r2SCAN run on polar o-phase Hf₀.₅Zr₀.₅O₂ (Pca2_1) doped with Y on 6.25% of cation sites, with 1.56% of the O sites vacant for charge compensation and a further 1.56% vacant uncompensated, stress-free, one SQS (Hf₁₅Zr₁₅Y₂O₆₂), homogeneous switching, polar layers become spacers and spacers become polar (remark: not checked against measurements; an electronic state is unsure) finished: E_reversed − E_initial (dopants fixed in place) = 15.3 meV per formula unit, P_s = ΔP/2 along the c axis = 43.3 μC/cm2